formula & case & functional & remark & result \\
\hline
amorphous HfO₂ with 6.7 OH/nm² & reaction [CH3O3S]* + HfCp(NMe2)3 → NMe2* + [CH3O3S]Hf(C5H5)(NMe2)2* (HfCp(NMe2)3 = (cyclopentadienyl)tris(dimethylamido)hafnium) at a full inhibitor layer of methanesulfonic acid (bound by MeSO3H + OH* → CH3SO3* + H2O; 4.2 per nm²), A = 1.19 nm², P = 10 Pa & transition-state theory on r2SCAN+rVV10 & not checked against measurements; from a constrained structure, not a true saddle; in the adsorbed product the ligand only bridges to the surface; one patch of a glass that a learned potential made; other bonds change too; with estimated vibrations & base-10 logarithm of the reverse rate coefficient in s⁻¹ at 250 °C -1.9 \\
clean W(110) & reaction EtI → C2H4* + I* + H* (in which further bonds part too; EtI = iodoethane), A = 1.13 nm², P = 10 Pa & transition-state theory on rev-vdW-DF2//r2SCAN+rVV10 & this method missed its lab check on sticking probabilities; a structure isn't fully relaxed; other bonds change too & base-10 logarithm of the reverse rate coefficient in s⁻¹ at 250 °C -14.0 \\
clean (100)-oriented TiN surface & reaction [C2H3O2]* + MoO2Br2 → Br* + [C2H3O2]MoO2Br* at a full inhibitor layer of acetic acid (bound by AcOH → C2H3O2* + ½ H2; 5.6 per nm²), A = 1.78 nm², P = 10 Pa & transition-state theory on r2SCAN+rVV10 & not checked against measurements; from a constrained structure, not a true saddle; in the adsorbed product the ligand only bridges to the surface; the constraint may raise the top; with estimated vibrations & base-10 logarithm of the reverse rate coefficient in s⁻¹ at 400 °C 7.6 \\